Simulation summary

When a substitutional zinc impurity at the silicon site (Zn_Si) in beta-silicon nitride (charge 0, spin 1, about Cs symmetry, nucleus: Si with 4 N at 1.72 to 1.75 Å, 1.75 Å from the atom with the most spin, mean of 2 alike) is calculated with DD-PBE0 on HSE06 geometries (remark: the isotropic part lacks core polarization), the isotropic HFCC of ²⁹Si is 14.5 MHz and the axial component b of the ²⁹Si hyperfine tensor (A∥ = a + 2b) is 0.11 MHz.
When a cobalt substitutional (Co_Si) in silicon (charge 0, spin 1/2, about C3v symmetry, nucleus: Si with 1 Co at 2.33 Å and 3 Si at 2.34 to 2.38 Å, 2.33 Å from the atom with the most spin, mean of 3 alike) is calculated with DD-PBE0 on HSE06 geometries (remark: not fully relaxed; may be spin-contaminated; the isotropic part lacks core polarization), the isotropic HFCC of ²⁹Si is 38.2 MHz and the axial component b of the ²⁹Si hyperfine tensor (A∥ = a + 2b) is 6.93 MHz.
We ran r2SCAN on HSE06 geometries on Cl on C's site in 4H-SiC (P63mc) (4H polytype, charge +2, spin 1/2, on the hexagonal site of C, about Cs symmetry, nucleus: Si with 4 C at 1.88 to 1.90 Å and 1 Si at 2.62 Å, 2.62 Å from the atom with the most spin, mean of 2 alike) (remark: the isotropic part lacks core polarization) and found that its isotropic HFCC of ²⁹Si is -22.2 MHz and its axial component b of the ²⁹Si hyperfine tensor (A∥ = a + 2b) is -0.92 MHz.